[optB86b-vdW] PtTeIBr (#11): magnetic moment = 0.00 μB/atom
[PBEsol] cubic disodium tungstate: magnetic moment = 0.00 μB/atom
[r2SCAN+rVV10] uranyl selenite (#11): magnetic moment = 0.00 μB/atom
[r2SCAN+rVV10] Rb2Ti2As2H (#139): magnetic moment = 0.00 μB/atom
[r2SCAN] ScNi2SiC (Cmcm): magnetic moment = 0.07 μB/atom
[r2SCAN] Rh5Te (#129): magnetic moment = 0.00 μB/atom
[r2SCAN] LaThSiI (#156) (remark: the magnetic order is undecided): magnetic moment = 0.01 μB/atom
[r2SCAN+D4] yttrium(III) chloride (#63): magnetic moment = 0.00 μB/atom
[r2SCAN] cubic Laves phase MgCu2: magnetic moment = 0.00 μB/atom
[r2SCAN+rVV10] AsS2 (#6): magnetic moment = 0.00 μB/atom
[r2SCAN+rVV10] KLi5O3 (#11): magnetic moment = 0.00 μB/atom
[r2SCAN] rubidium uranate (#139): magnetic moment = 0.00 μB/atom
[r2SCAN] PrOs4B4 (#86) (remark: 4f moments left out): magnetic moment = 0.00 μB/atom
[r2SCAN+rVV10] CsTmS2 (#194) (remark: 4f moments left out): magnetic moment = 0.00 μB/atom
[r2SCAN] Li2CaMo2N4 (R-3m): magnetic moment = 0.00 μB/atom
[r2SCAN] brannerite-type zinc metavanadate: magnetic moment = 0.00 μB/atom
[r2SCAN] Ba2Zn2ClF7 (#11): magnetic moment = 0.00 μB/atom
[r2SCAN+rVV10] rubidium triiodide (#62): magnetic moment = 0.00 μB/atom
[r2SCAN+rVV10] Ba3P4 (#43): magnetic moment = 0.00 μB/atom
[r2SCAN] Ba2YAlPo5 (Cmc21): magnetic moment = 0.00 μB/atom
[r2SCAN] Y3Pd5 (#63): magnetic moment = 0.00 μB/atom
[r2SCAN+rVV10] Nb2Mo3O13Cl2 (#6): magnetic moment = 0.00 μB/atom
[r2SCAN] TaNbMo (#42): magnetic moment = 0.00 μB/atom
[r2SCAN] anatase TiO2 (I41/amd): magnetic moment = 0.00 μB/atom
[r2SCAN+rVV10] SrLuCuSe3 (#63): magnetic moment = 0.00 μB/atom
[r2SCAN] tetragonal zircon bismuth orthovanadate (#141): magnetic moment = 0.00 μB/atom
[r2SCAN] Ac2Rh5B4 (#69): magnetic moment = 0.00 μB/atom
[PBEsol] NaRaAl4O6N (#186): magnetic moment = 0.00 μB/atom
[PBE] LaRh3Si (#221): magnetic moment = 0.00 μB/atom
[r2SCAN+rVV10] BGGSe (#1): magnetic moment = 0.00 μB/atom
[HSE06] AgAuSc2O4 (#166): magnetic moment = 0.00 μB/atom
[r2SCAN] ScPS (#62): magnetic moment = 0.00 μB/atom